[WC] LaBi2FeO6 in R3, neutral Fe-on-Bi antisite (site 1 of 2), 30-atom cell: net spin magnetisation per cell = 20 Bohr magnetons, highest spin magnetic moment among all atomic sites = 3.980 Bohr magnetons
[PW91] Hf3ZrS5Se3 in Pm, neutral V_{S} (site 4 of 5), 24-atom supercell (remark: doubtful: the moment doesn't fit the electron count, so bands are partly filled on this k-mesh): net spin magnetisation per cell = 1.533 Bohr magnetons, highest spin magnetic moment among all atomic sites = 0.223 Bohr magnetons
[PBE+D3] α-CdSO4, P_{O} (site 3 of 3), substituted fraction x = 1/16: net spin magnetisation per cell = 1 Bohr magnetons, highest spin magnetic moment among all atomic sites = 0.393 Bohr magnetons
[PBE] HfZrO4 in C2/m, Sb substituting for Zr, 25% Sb: net spin magnetisation per cell = 1 Bohr magnetons, highest spin magnetic moment among all atomic sites = 0.149 Bohr magnetons
[LDA] BN in P-6m2, neutral B vacancy (site 1 of 2), 36-atom cell (remark: doubtful: the moment doesn't fit the electron count, so bands are partly filled on this k-mesh): net spin magnetisation per cell = 0.672 Bohr magnetons, highest spin magnetic moment among all atomic sites = 0.105 Bohr magnetons
[PBEsol] SnSi2O6 in C2, neutral V_{Sn}, 36-atom supercell: net spin magnetisation per cell = 4 Bohr magnetons, highest spin magnetic moment among all atomic sites = 0.667 Bohr magnetons
[LDA] rutile-type ZrO2 in P42/mnm, F substituting for O, under +1% of biaxial strain in the (001) plane, 12.5% F (remark: doubtful): net spin magnetisation per cell = 0.398 Bohr magnetons, highest spin magnetic moment among all atomic sites = 0.171 Bohr magnetons
[PBE] CoNiAl2 in P4/mmm, Zn substituting for Ni, 1 in 8 (remark: doubtful): net spin magnetisation per cell = 4.546 Bohr magnetons
[LDA] K3ClI2 in P-3m1, S substituting for I, 1 in 8: net spin magnetisation per cell = 1 Bohr magnetons, highest spin magnetic moment among all atomic sites = 0.859 Bohr magnetons
[PBE] GeSi2N4 in Pm, B_{Si} (site 1 of 4), substituted fraction x = 1/8 (remark: doubtful: the moment doesn't fit the electron count, so bands are partly filled on this k-mesh): net spin magnetisation per cell = 0.750 Bohr magnetons, highest spin magnetic moment among all atomic sites = 0.169 Bohr magnetons
[rev-vdW-DF2] C in Fmmm, neutral V_{C}, 24-atom supercell (remark: doubtful: the moment doesn't fit the electron count, so bands are partly filled on this k-mesh): net spin magnetisation per cell = 0.656 Bohr magnetons, highest spin magnetic moment among all atomic sites = 0.194 Bohr magnetons
[PBE] HfGe2SiO8 in Cmmm, N_{O} (next to 2 Ge and 1 Hf), 12.5% N substitution: net spin magnetisation per cell = 1 Bohr magnetons, highest spin magnetic moment among all atomic sites = 0.271 Bohr magnetons
[r2SCAN] CoNiTi2O6 in R3, Al_{Co}, substituted fraction x = 1/4: net spin magnetisation per cell = 16 Bohr magnetons, highest spin magnetic moment among all atomic sites = 2.430 Bohr magnetons
[PBEsol] Na3Cl2I in P-3m1, Te substituting for I, 1 in 4 (remark: doubtful: the moment doesn't fit the electron count, so bands are partly filled on this k-mesh): net spin magnetisation per cell = 0.778 Bohr magnetons, highest spin magnetic moment among all atomic sites = 0.351 Bohr magnetons
[PBEsol] ferroelectric LiTaO3 in R3c, neutral Ta_{Li}, 40-atom supercell: net spin magnetisation per cell = 2 Bohr magnetons
[HSEsol] WSSe in P3m1, Sb substituting for Se (site 2 of 4), 1 in 12 (remark: doubtful): net spin magnetisation per cell = 0.500 Bohr magnetons, highest spin magnetic moment among all atomic sites = 0.096 Bohr magnetons
[PBE] BaAlSiH in P3m1, Zn_{Al}, biaxially strained by +0.5% in the ordered crystal's own (0001) plane, 1 out of 9 (remark: doubtful): net spin magnetisation per cell = 0.226 Bohr magnetons, highest spin magnetic moment among all atomic sites = 0.011 Bohr magnetons
[PBEsol] Ba2SnTiO6 in Fm-3m, Ta_{Sn}, substituted fraction x = 1/4 (remark: doubtful): net spin magnetisation per cell = 0.214 Bohr magnetons, highest spin magnetic moment among all atomic sites = 0.052 Bohr magnetons
[PBE] orthorhombic FeS2, Bi_{S}, +2% biaxial strain in the (001) plane, 1/16 doping (remark: doubtful: the moment doesn't fit the electron count, so bands are partly filled on this k-mesh): net spin magnetisation per cell = 0.842 Bohr magnetons, highest spin magnetic moment among all atomic sites = 0.242 Bohr magnetons
[WC] Sb2SeTe2, neutral V_{Sb} (next to 6 Te) in a sheet, 35-atom supercell (remark: doubtful: the moment doesn't fit the electron count, so bands are partly filled on this k-mesh): net spin magnetisation per cell = 0.787 Bohr magnetons, highest spin magnetic moment among all atomic sites = 0.157 Bohr magnetons
[vdW-DF2] InAl3AsSb3 in R3m, Cd substituting for In, 1 in 4 (remark: doubtful): net spin magnetisation per cell = 0.000 Bohr magnetons, highest spin magnetic moment among all atomic sites = 0.000 Bohr magnetons
[r²SCAN+D3(BJ)] W4S3Se3Te2 in P3m1, Cl_{Te} (site 1 of 2), substituted fraction x = 1/6 (remark: doubtful): net spin magnetisation per cell = 0.250 Bohr magnetons, highest spin magnetic moment among all atomic sites = 0.034 Bohr magnetons
[PBE+D3(BJ)] W3MoS8 in Pmm2, neutral V_{W} (site 3 of 3), 24-atom supercell (remark: doubtful: the moment doesn't fit the electron count, so bands are partly filled on this k-mesh): net spin magnetisation per cell = 1.685 Bohr magnetons, highest spin magnetic moment among all atomic sites = 0.286 Bohr magnetons
[PBEsol+D3] anticotunnite Cs2Se, neutral V_{Cs} (4-fold site), 24-atom supercell (remark: doubtful): net spin magnetisation per cell = 0.494 Bohr magnetons, highest spin magnetic moment among all atomic sites = 0.153 Bohr magnetons
[PBE] ferroelectric LiNbO3 in R3c, W substituting for Nb, 1 in 8 (remark: doubtful): net spin magnetisation per cell = 0.333 Bohr magnetons, highest spin magnetic moment among all atomic sites = 0.139 Bohr magnetons
[PBE+D3(BJ)] MoWSe4 in P-6m2, Bi substituting for Se (next to 3 Mo), 1 in 16 (remark: doubtful): net spin magnetisation per cell = 0.382 Bohr magnetons, highest spin magnetic moment among all atomic sites = 0.044 Bohr magnetons
[PBEsol] AlGaP2 in P3m1, neutral Ga vacancy (site 2 of 2), 32-atom cell (remark: doubtful: the moment doesn't fit the electron count, so bands are partly filled on this k-mesh): net spin magnetisation per cell = 1.111 Bohr magnetons, highest spin magnetic moment among all atomic sites = 0.167 Bohr magnetons
[PBE] Zn6S4SeTe in P3m1, Al_{Zn} (site 5 of 6), 16.7% Al substitution (remark: doubtful): net spin magnetisation per cell = 0.218 Bohr magnetons, highest spin magnetic moment among all atomic sites = 0.038 Bohr magnetons
[PBE] Li2SrHfGe2 in P-62m, neutral V_{Sr}, 36-atom supercell (remark: doubtful: the moment doesn't fit the electron count, so bands are partly filled on this k-mesh): net spin magnetisation per cell = 0.966 Bohr magnetons, highest spin magnetic moment among all atomic sites = 0.107 Bohr magnetons
[PBE0] ScInAl2S6 in R3, Ge_{Al} (site 1 of 2), substituted fraction x = 1/8: net spin magnetisation per cell = 1 Bohr magnetons, highest spin magnetic moment among all atomic sites = 0.199 Bohr magnetons
[r²SCAN+rVV10] HfZrTi2O8 in Imm2, Sb substituting for Ti (site 1 of 2), 1 in 6 (remark: doubtful): net spin magnetisation per cell = 0.333 Bohr magnetons, highest spin magnetic moment among all atomic sites = 0.090 Bohr magnetons
[PBE] Mg2Zn3O5 in R-3m, Ag_{Mg}, substituted fraction x = 1/8: net spin magnetisation per cell = 1 Bohr magnetons, highest spin magnetic moment among all atomic sites = 0.347 Bohr magnetons